Compound & Symmetry & Theory & Bulk modulus [GPa] \\
\hline
Co6La2Ca3 & R-3m, No. 166 & r²SCAN+rVV10 & 48 \\
Nd3Ac5O12 & P3m1 & r²SCAN & 113 \\
TiSiAs & Pnma & r²SCAN & 128 \\
ordered Cs0.5Na2Li0.5Lu5O9 & C2/m, No. 12 & r²SCAN & 65 \\
RuPdTe4 & P21/c, No. 14 & r²SCAN+rVV10 & 98 \\
CrMn2CuO6 & C2/m, No. 12 & r²SCAN & 91 \\
NaSc36As32Te8 & C2/m & r²SCAN+rVV10 & 79 \\
TaNaTe2 & P21/m, No. 11 & r²SCAN+rVV10 & 52 \\
Sc12CsSi2Te12 & P-3m1, No. 164 & r²SCAN+rVV10 & 62 \\
AlGa2Y & P-3m1, No. 164 & r²SCAN & 71 \\
InHg5Ca2 & Pmmn, No. 59 & r²SCAN+rVV10 & 49 \\
Ta2CaF12 & P21, No. 4 & r²SCAN+rVV10 & 17 \\